DFT results

(0001)-oriented Ni9Mg2La surface [R-3m], LaNi2 termination above 3 Ni and, on the other side, 3 Ni termination above Mg; DFT (r2SCAN); average surface energy 1.89 J/m2; azimuthally averaged mean surface stress (tensile > 0) 2.6 N/m
(001)-oriented Fe3MnSi8 surface [P4/mmm], Si termination above Fe, Si, Si, Fe, Si, Si and Mn and, on the other side, Si termination above Fe, Si, Si and Mn; DFT (r2SCAN); average surface energy 2.35 J/m2; azimuthally averaged mean surface stress (tensile > 0) 3.4 N/m
(10-11)-oriented TlMgCe surface [P-62m], Mg termination above Ce and, on the other side, Ce termination above Mg; DFT (r2SCAN); average surface energy 1.03 J/m2; azimuthally averaged mean surface stress (tensile > 0) 0.5 N/m
(103)-oriented Ni8La16O33 surface [I-4], O (out of 4 O) termination above 4 O and O and, on the other side, 3 O (out of 4 O) termination above 2 O; DFT (r2SCAN); average surface energy 1.13 J/m2; azimuthally averaged mean surface stress (tensile > 0) 0.3 N/m
HfRuIrGa [F-43m], (100) surface, ending in RuIr over HfGa and, on the other side, ending in HfGa over RuIr; DFT (r2SCAN); average surface energy 2.90 J/m2; azimuthally averaged mean surface stress (tensile > 0) 3.8 N/m
(111)-oriented FeSrTeO6 surface [C2], 0.5 O (out of 2 O) termination above 2 O and Fe and, on the other side, 1.5 O (out of 2 O) termination above Te; DFT (r2SCAN); average surface energy 0.85 J/m2; azimuthally averaged mean surface stress (tensile > 0) 0.7 N/m
Ca6MnN5 [P63/mcm], (10-11) surface, ending in N over Ca and MnN and, on the other side, ending in Ca over N, N, Ca, Ca and Ca; DFT (r2SCAN); average surface energy 1.06 J/m2; occupied surface-state energy relative to the VBM 0.30 eV; E_CBM − ESS (lowest unoccupied surface state) 0.40 eV; azimuthally averaged mean surface stress (tensile > 0) 0.3 N/m
(110)-oriented GaAgTeSe surface [Cc], Se termination above Ga and, on the other side, Ag termination above Te and Ag; r2SCAN+rVV10; average surface energy 0.46 J/m2; azimuthally averaged mean surface stress (tensile > 0) 0.1 N/m
(100)-oriented Mn4As3 surface [C2/m], Mn termination above As; DFT (r2SCAN); average surface energy 1.11 J/m2; azimuthally averaged mean surface stress (tensile > 0) -0.4 N/m
(100)-oriented Th3P4-type Nd3S4 surface, a half layer of S termination above Nd and, on the other side, a half layer of S termination above 2 Nd; DFT (r2SCAN); average surface energy 0.72 J/m2; azimuthally averaged mean surface stress (tensile > 0) 0.7 N/m
(101)-oriented Rh4HfMg3 surface [P4/mmm], 2 Rh termination above MgHf and, on the other side, 2 Mg termination above 2 Rh; DFT (r2SCAN); average surface energy 2.15 J/m2; azimuthally averaged mean surface stress (tensile > 0) 1.6 N/m
La6P3SeS2 [C2/m], (100) surface, ending in La2PS over La2PS and, on the other side, ending in La2PSe over La2PS; r2SCAN+rVV10; average surface energy 0.81 J/m2; azimuthally averaged mean surface stress (tensile > 0) 1.1 N/m
(110)-oriented NiSi3P4 surface [I-42m], NiSiP2 termination above Si2P2 and, on the other side, Si2P2 termination above NiSiP2; DFT (r2SCAN); average surface energy 0.94 J/m2; azimuthally averaged mean surface stress (tensile > 0) 0.2 N/m
(10-11)-oriented InAg2PtSc4 surface [R-3m], In termination above Sc and, on the other side, Sc termination above Ag, Sc and Pt; DFT (r2SCAN); average surface energy 1.43 J/m2; azimuthally averaged mean surface stress (tensile > 0) 1.2 N/m
(101)-oriented ZrErSb surface [I4/mmm], a half layer of Er termination above Zr and, on the other side, a half layer of Er termination above Sb; DFT (r2SCAN); average surface energy 1.47 J/m2; azimuthally averaged mean surface stress (tensile > 0) 1.1 N/m
(100)-oriented Fe11Si5 surface [Pm-3m], 4 Fe termination above FeSi3 and, on the other side, Fe2Si2 termination above 4 Fe; DFT (r2SCAN); average surface energy 2.20 J/m2; azimuthally averaged mean surface stress (tensile > 0) 3.0 N/m